{"compound": "CuAu-ordered GaAlAs2", "space_group": "P-4m2", "system": "Rh on Al's site, an ordered alloy", "method": "DD-RSH-CAM", "nearest-neighbour Rh–As distance, charge state -1 [Å]": 2.44, "Rh off-site displacement, q = -1 [Å]": 0.02, "nearest-neighbour Rh–As distance, charge state -2 [Å]": 2.42, "Rh off-site displacement, q = -2 [Å]": 0.20}
{"compound": "ordered AlSb0.125As0.875", "space_group": "F-43m, no. 216", "system": "Rh dopant on an Al site, site 16e of an ordered alloy, neighbours 3×As and 1×Sb, ⟨d⟩ = 2.49 Å", "method": "DD-RSH-CAM", "nearest-neighbour Rh–As distance, charge state +2 [Å]": 2.37, "Rh off-site displacement, q = +2 [Å]": 0.10, "nearest-neighbour Rh–As distance, charge state +1 [Å]": 2.39, "Rh off-site displacement, q = +1 [Å]": 0.11, "nearest-neighbour Rh–As distance, charge state 0 [Å]": 2.36, "Rh off-site displacement, q = 0 [Å]": 0.27}